DFT results

NaLiBe2F6 in C2/c, No. 15 by r2SCAN -> magnetic moment 0.00 μB/atom